compound, symmetry, functional, remark, result
TaIrRhNi, Pmmm, DFT-PBEsol, -, volume 13.7 Å³/atom
HfZr4S3Se7, P3m1, CHGNet 0.3.0+D3(BJ) (machine-learned potential), without LO-TO splitting, highest zone-center phonon 295 cm-1